First-principles data

Crystal; System; Method; Remark; Absolute IR intensity A per cell (E-field perpendicular to the surface) [km/mol]
low-cristobalite SiO₂(101) (single-silanol coverage: 4.9 nm⁻²); "band of the Si-O stretch of OH bonded to Si (mixed with the motion of the slab's own bonds; 2 modes per cell) at the reacting site after the step O-H* + BCl3 → O-BCl2* + HCl, computational cell 1.6 nm² in area"; PBEsol; "not checked against measurements; the product may have lower forms"; 25